First-principles data

According to RPBE//r2SCAN+rVV10, the etch step (*O)SiF3 + HF(g) → *OH + SiF4(g) (HF breaking the last Si-O back bond; once the site has reacted with 3 HF) on clean α-quartz SiO2(0001) with siloxane-bridge termination (A_cell = 1.44 nm²) (remark: r2SCAN+rVV10 missed its lab check on barriers) has a forward barrier from the adsorbed state of 0.97 eV, a transition-state energy relative to the separated reactants of 1.07 eV, an activation energy of the reverse reaction starting from the adsorbed products of 1.52 eV and an overall reaction barrier, taken as the greatest climb from any state to a later one on the energy profile including desorption of 1.07 eV.